Formula & Case & Method & Remark & Initial-state O 1s core-level binding energy shift relative to the O average in the defect-free film [eV] & Initial-state oxygen 1s core-electron binding energy minus that of the same atom without the defect [eV] \\
\hline
a-InGaZnO$_4$ (low density, 4.75 g/cc) & O atom (bonded to 2 Ga and 1 Zn; 3.48 Å from the defect) at interstitial H (charge +1; as a hydroxyl; nearest metals Zn at 2.5 Å, In at 2.6 Å, Ga at 2.6 Å, Zn at 2.6 Å and Zn at 2.8 Å) & DFT-r2SCAN & not checked against measurements; a learned potential made the glass; includes a lasting rearrangement of the glass; without the cell's charged background, about 0.2 eV higher per unit of positive charge; with the core hole its sign may differ & 0.12 & -0.14 \\